First-principles data

1. clean iridium (111) surface, ordered monolayer of the alkyne C6H10 (R-C≡CH → RCC* + ½ H2, R = butyl), 3.93 molecules/nm², 1 per cell: rev-vdW-DF2 (remark: this kind of calculation missed its lab check; such changes were mostly too negative) work function change upon coating -1.89 eV
2. interfacial Cu at coincident Rh(111)/Ti(0001), A = 1.00 nm² per solute, coincidence lattice of 16:13 surface meshes, azimuthal rotation 13.9°, Ti strained by 1.6% and 1.6%: PBEsol (remark: the same calculation in r2SCAN missed its lab check; an idealized interface, with no sites tried inside the Ti; a lower structure may exist; the conductor would break within itself first) Rice-Wang embrittlement energy per solute atom, signed negative for embrittlers and positive for cohesion enhancers, solute ending up on the Ti fracture surface 0.04 eV
3. bare Co(0001) surface, O atom (bonded to 3 Co of the surface) of the adsorbed product of the step OH* → O* + H* (earlier: OH is adsorbed alone), adsorbate coverage of 1.19 per nm²: r2SCAN+rVV10 (remark: the product may have lower forms) minimum O–Co bond distance to the substrate 1.83 Å, longest adsorbate–surface O–Co bond 1.89 Å, vertical distance above the highest heavy atom of the adsorbate-free surface 1.2 Å
4. the aqueous oxidation of the Si-B bond of SiH2(OH)-BH3⁻ (a cluster model of boron-doped silicon) by H2O2 with HF, 3 further explicit waters, etchant at 1 mol/L, its parts already together, one-step oxidation: PBE0-D3(BJ)/SMD//B3LYP-D4 (remark: this method missed its lab check; the change with temperature is unreliable; another of the molecules may react from a side branch more easily; B3LYP-D4 and ωB97M-V disagree, so the saddle may be misplaced) log10 of the pseudo-first-order Eyring rate constant per bond in s⁻¹ at 80 °C and 1 mol/L preassociated etchant -4.7
5. reaction CH3* → CH2* + H* on Al-terminated Al3Ta(110) precovered with 8.6 CH3 per nm², in-plane cell area 1.4 nm²: harmonic transition-state theory on r2SCAN+rVV10//rev-vdW-DF2 (remark: the same calculation in rev-vdW-DF2 missed its lab check on clean surfaces' barriers; the layer has a lower arrangement that the search missed; the layer rearranges into a higher form than its reference, and a lower one may exist; a lower path, on which other bonds change too, may exist; the barrier may be too low, as DFT didn't follow the whole path) 200 °C forward rate constant, log10(k/s⁻¹) 5.8, 300 °C forward rate constant, log10(k/s⁻¹) 7.0, 400 °C forward rate constant, log10(k/s⁻¹) 7.9
6. Au_n cluster (n = 6) adsorbed on a 1T-phase SnS<sub>2</sub> monolayer, lowest-energy structure found, unreacted with the surface: PBEsol (remark: the same calculation in r2SCAN+rVV10 missed its lab check) E<sub>form</sub> per atom (vs. bulk metal) 1.09 eV, binding energy per atom relative to free atoms (positive = bound) 2.64 eV, E<sub>frag</sub> (4 + 2 atoms, fragments adsorbed) 1.88 eV, E<sub>frag</sub> (3 + 3 atoms, fragments adsorbed) 0.91 eV
7. tetragonal WSi<sub>2</sub> (tungsten disilicide) (I4/mmm), Pd<sub>W</sub> defect: r2SCAN net Bader charge of palladium -0.59 e, local magnetic moment on Pd 0 μ_B, trace of the relaxation volume tensor 2.7 Å^3, closest Pd-Si contact 2.63 Å, closest Pd-W contact 3.23 Å
8. protonolysis reaction Hf(NH<sub>2</sub>)F<sub>3</sub>(g) + NH<sub>3</sub>(g) → Hf(NH<sub>2</sub>)<sub>2</sub>F<sub>2</sub>(g) + HF(g): ωB97X-D3(BJ) Hf–N internuclear separation for the new bond in the first-listed product 2.03 Å, MBO of the newly formed Hf–N bond in product 1 1.08, Hirshfeld charge of Hf in the first product 0.90 e, newly formed H–F bond distance in product 2 0.93 Å, Mayer bond order between the newly bonded H and F atoms in the second product 0.97
9. β-Si<sub>3</sub>N<sub>4</sub> (0001) surface with NH<sub>2</sub> and NH densities of 6.0 and 6.0 nm⁻², respectively, reaction N-H* + VO(OiPr)3 → N-VO(OiPr)2* + iPrOH (first ligand exchange), A = 1.50 nm² per surface cell: transition-state theory on r2SCAN+rVV10 (remark: this method missed its lab check on barriers) log10 k (s⁻¹) for barrier crossing from the adsorbed state, 100 °C -0.2, log10 k (s⁻¹) for barrier crossing from the adsorbed state, 200 °C 2.5, log10 k (s⁻¹) for barrier crossing from the adsorbed state, 300 °C 4.2, log10 k (s⁻¹) for barrier crossing from the adsorbed state, 400 °C 5.4
10. titanium at the Σ3 (111) coherent twin boundary with a [1-10] tilt axis in fcc aluminum, substitutional at Al site, 1.21 solute atoms/nm²: r2SCAN + Landauer transport (remark: this method missed its lab check on pure metals' clean boundaries; the solute hardly binds there; the solute's site lies off the boundary plane; may not be converged) solute-induced increase in specific grain boundary resistance 0.147 fΩ m², resistance–area product (RA) 0.283 fΩ m², average electron reflection coefficient 28.3 %, Landauer conductance per unit area 1.002 ×10¹⁵ S/m²
11. surface formed by adsorbing HF on bare rutile SnO<sub>2</sub>(110) at an areal density of 1.6 nm⁻², surface area of 1.29 nm² per cell: r2SCAN+rVV10 (remark: sensitive to the slab's thickness) back-bond scission count per cell 0
12. InF<sub>3</sub> (01-12), ligand transfer F* + Ga(NMe2)3 → NMe2* + GaF(NMe2)2, which hands NMe2 to a top In atom (originally bonded to 6 F), surface area of 1.17 nm² per cell: RPBE//r2SCAN+rVV10 (remark: r2SCAN+rVV10 missed its lab check on barriers; a higher saddle may lie on the way; a lower path may exist; a structure isn't fully relaxed; its electronic state is in doubt; the product has a lower form; the saddle may be that of another motion) overall energy barrier, desorption included (largest energy rise from any state to any later state) 1.93 eV
13. substrate-free 1L 2H-MoSe<sub>2</sub> with one Fe adatom: HSE06 (remark: such sites, shapes and spins missed their lab check) Δz of Fe above the outermost atomic plane (q = 0) 1.54 Å, Bader charge of Fe for the defect in charge state 0 0.50 e, total spin moment, charge state -1 5 μ_B, minimum Fe–Se distance for defect charge -1 2.22 Å, Bader charge of Fe for the defect in charge state -1 0.65 e
14. gaseous PdMe2(PMe3)⁻, doublet, anion of: dimethyl(trimethylphosphine)palladium: ωB97X-D3(BJ) Hirshfeld charge of the palladium atom 0.25 e, least positive Hirshfeld charge on one methyl ligand -0.57 e, most positive Hirshfeld partial charge among the CH3 ligands -0.44 e, trimethylphosphine ligand Hirshfeld charge -0.25 e, Hirshfeld atomic spin population of palladium 0.53, minimum Hirshfeld spin population on a single methyl ligand 0.09
15. tetragonal strontium titanate (I4/mcm), Au<sub>Ti</sub> defect, charge 0, spin 1/2, about C1 symmetry, nucleus: O with 1 Ti at 1.83 Å, 1 Au at 2.15 Å and 3 Sr at 2.56 to 2.80 Å, 2.15 Å from the atom with the most spin: DD-PBE0 on HSE06 geometries (remark: this charge is never the stable one; some of the distortion may be the host's own) ¹⁷O isotropic hyperfine coupling constant -110 MHz, anisotropic part b of the ¹⁷O hyperfine interaction (A∥ = a<sub>iso</sub> + 2b) -27.4 MHz, e²qQ/h for ¹⁷O -4.13 MHz, integrated spin magnetization in the atom's Voronoi volume 0.170 electrons
16. Ru (P63/mmc), pair of off-center substitutional Cl atoms on Ru sites, supercell of 96 sites, the two Cl 2.75 Å apart on sites 2.65 Å apart, no host atom adjacent to both, 4 Ru around each: RPBE on rescaled r2SCAN geometries (remark: the same calculation in r2SCAN missed its lab check on indium's pairs in Cu and Ag; may include binding to the vacancy beside Cl) binding energy (positive for attraction) 0.961 eV
17. zinc-blende ZnTe, Ge<sub>Zn</sub> defect, minimum-energy configuration at every charge state: HSE06 (remark: not checked against measurements) ΔE^f (q = 0, hydrostatic, ΔV/V<sub>0</sub> = -1.5%) 78 meV, ΔE^f (q = 0, hydrostatic, ΔV/V<sub>0</sub> = +1.5%) -76 meV, E<sub>form</sub>(ε<sub>biax</sub> = -2%) − E<sub>form</sub>(ε<sub>biax</sub> = 0), (001) plane, q = 0 85 meV, E<sub>form</sub>(ε<sub>biax</sub> = +2%) − E<sub>form</sub>(ε<sub>biax</sub> = 0), (001) plane, q = 0 -104 meV, formation energy relative to the unstrained crystal at -1% strain under [110] uniaxial stress, defect charge 0 19 meV, formation energy relative to the unstrained crystal at +1% strain under [110] uniaxial stress, defect charge 0 -28 meV
18. a-InGaZnO (In:Ga:Zn = 2:1:2), Zn atom (bonded to 5 O at 1.97 to 2.23 Å), quenched structure 6, no defects: r2SCAN (remark: such values missed their lab check; a learned potential made the glass) ⁶⁷Zn quadrupole coupling constant (C_Q) -18.9 MHz, EFG asymmetry parameter η 0.81
19. SiO<sub>2</sub>(101) (α-cristobalite, 4.9 single silanols/nm²), band of the Si-O stretch of O bonded to In and Si (one mode per cell) at the reacting site after the step O-SiMe3* + InMe3 → O-InMe2* + SiMe4 (earlier: SiMe3(NMe2) binds at O-H and loses NMe2 as HNMe2), in-plane cell area of 1.6 nm²: r2SCAN+rVV10 (remark: not checked against measurements; the product may have lower forms) IR intensity per cell with the field normal to the surface 160 km/mol
20. hydroxylated monoclinic ZrO2(-111), with 4.5 bridging OH per nm², surface Zr atom (bonded to 6 O and H; 1.3 Å below the adsorbate-free surface's top heavy atom) beside the adsorbed product of the step O-H* + SiH2Cl2 → O-SiH2Cl* + HCl, coverage 0.75 per nm²: r2SCAN on r2SCAN+rVV10 geometries (remark: the product may have lower forms) Zr Bader charge (ground state) 2.61 e, Bader atomic charge q(Zr) in the core-hole final state, hole charge counted 2.63 e
21. amorphous In-Zn mixed oxide with a molar In-to-Zn ratio of 1:1, O atom (bonded to 3 In and 1 Zn; 3.59 Å from the defect) at an O vacancy (charge +2; the missing O was bonded to 2 In and 2 Zn; nearest metals In at 2.4 Å, In at 2.7 Å, Zn at 2.7 Å, Zn at 2.7 Å and Zn at 2.7 Å): LAK on r2SCAN geometries (remark: such values missed their lab check; a learned potential made the glass) C_Q(¹⁷O) 0.79 MHz
22. amorphous phase of ZrSiO<sub>4</sub>, one Kr atom, most stable location in one simulation box, center-to-nearest-atom distance in undisturbed glass: 2.41 Å, shortest contact: Kr···O 2.69 Å: r2SCAN on r2SCAN+rVV10 geometries (remark: not checked against measurements; a learned potential made the glass) insertion energy (from the gas phase, negative when bound) 1.20 eV
23. reaction Al(acac)(CH3)* → Al(acac)* + CH3* on Al-terminated Ni2Al3(10-11), acac: acetylacetonate: r2SCAN+rVV10//rev-vdW-DF2 (remark: the same calculation in rev-vdW-DF2 missed its lab check; only an estimate, as no saddle converged) reaction barrier measured from the adsorbed reactant 1.11 eV
24. the gas-phase ligand exchange SnCl2 + BBr3 → SnBrCl + BBr2Cl: ωB97M-V//ωB97X-D3(BJ) (remark: not checked against measurements) singlet TS enthalpy at 298 K with respect to the isolated reactants (step 2 of 2) -31.1 kJ mol⁻¹